Ca2LaCu2Zn2Si4 in Immm / r²SCAN / reflectivity at 450 nm 51 % / reflectivity at 550 nm 42 % / reflectivity at 633 nm 42 % / reflectivity at 650 nm 43 %
YAuGa in Imm2 / r²SCAN / real part of the relative permittivity at 633 nm -1.1 / absorptive part ε_2 of the complex permittivity for 633 nm light 15